## amorphous SiO2 with 4.1 OH per nm², F atom (in a molecule with no bond to the surface; bonded to Cl) of intact adsorbed ClF3, coverage 0.69 per nm²
HSE06 ΔSCF on r2SCAN+rVV10 geometries results
remark: not checked against measurements; one small patch, and a learned potential made the glass; the surface is metastable, as it has a lower form; less sure, as electrons probably drifted into a level that the hole pulls down
core-level F 1s binding-energy shift (relative to F bonded to Cl in gaseous ClF3, 1.61 Å from its heavy neighbour): -1.50 eV

## bare α-Al2O3(0001), F atom (bonded to Al of the surface; F-surface Al 1.66 Å) of reacted MoF6 (split into F4Mo (on Al and O) and 2 × F (on Al)), coverage 0.73 per nm²
PBEsol ΔSCF on r2SCAN+rVV10 geometries results
remark: not checked against measurements; other products may be lower
core-level F 1s binding-energy shift (relative to F bonded to Mo in gaseous MoF6): -4.15 eV

## surface-hydroxylated m-HfO2(-111) (2.3 OH_t and 2.3 OH_br per nm²), F atom (bonded to C, and to Hf of the surface; one of 2 alike) of intact adsorbed octafluorocyclobutane, at a coverage of 0.76/nm²
r2SCAN ΔSCF on r2SCAN+rVV10 geometries results
remark: not checked against measurements
core-level F 1s binding-energy shift (relative to F bonded to C in gaseous C4F8): -0.65 eV
initial-state part of the F 1s shift (relative to F bonded to C in gaseous C4F8): 0.77 eV
final-state (screening) part of the F 1s shift (relative to F bonded to C in gaseous C4F8): -1.42 eV